First-principles data

Crystal; Space group; System; Functional; Remark; Strain perpendicular to the (0001) plane [%]
Hf2ZrC2N; P3m1; -1.2% biaxial strain parallel to (0001); DFT (PBE); -; 0.619
IrCo2; P3m1; -1% biaxial strain parallel to (0001); DFT (PBE); -; 0.600
SnSiC2; P6_3mc; -1.6% biaxial strain parallel to (0001); DFT (PBE); -; 0.448
Y2SSe2; P-6m2; -1% biaxial strain parallel to (0001); DFT (PBEsol); -; 0.176
rhombohedral BiFeO3; R3c; +2.25% biaxial strain in the (0001) plane; r2SCAN meta-GGA; -; -1.307
aluminium antimonate; P3_121; -1.5% biaxial strain parallel to (0001); DFT (PBE); -; 0.590
Ge3Ga2Te6; R3m; +1% biaxial strain parallel to (0001); rev-vdW-DF2; -; -1.138
bismuth sulphide; R-3m; -0.75% biaxial strain parallel to (0001); r2SCAN+D3(BJ); -; 0.798
InGaPAs; R3m; -1.5% biaxial strain in the (0001) plane; DFT-LDA; -; 0.836
lead zirconate titanate 50/50; R3m; -1.6% biaxial strain parallel to (0001); DFT (PBEsol); -; 1.331
Au2Cu; P-3m1; +0.75% biaxial strain parallel to (0001); DFT (PBE); doubtful; -0.790
MoSSe; P-6m2; -1.5% biaxial strain in the (0001) plane; PBE+D3(BJ); -; 0.564
In4Ga3As7; R3m; -3% biaxial strain in the (0001) plane; DFT (PBEsol); -; 1.731
BST 50/50; R3m; -2% biaxial strain parallel to (0001); DFT (PBEsol); -; 0.968
LaHg2; P6/mmm; -3% biaxial strain parallel to (0001); DFT (PBE); -; 4.098
HfSnS4; P-3m1; +0.8% biaxial strain parallel to (0001); PBE+D3(BJ); -; -0.450
MoSeTe; P-6m2; -1.5% biaxial strain in the (0001) plane; PBE+D3(BJ); -; 0.657
barium manganese trioxide; P6_3mc; -0.75% biaxial strain parallel to (0001); DFT (PBEsol); -; 0.039
Mg5In; P-62m; +2.4% biaxial strain parallel to (0001); DFT (PBE); -; -1.805
CuPt-ordered In2PAs; -; +2% biaxial strain parallel to (0001); DFT (PBEsol); -; -1.196
In2SbI; P6_3mc; -1% biaxial strain parallel to (0001); PBE+D3(BJ); -; 0.591
Zr10Al3Sb3; P-62m; -2.4% biaxial strain parallel to (0001); DFT (PBE); -; 1.214
copper chromium disulfide; R3m; +2% biaxial strain parallel to (0001); DFT (PBEsol); -; -1.349
4H-carborundum; -; +1.5% biaxial strain parallel to (0001); DFT (PBEsol); -; -0.304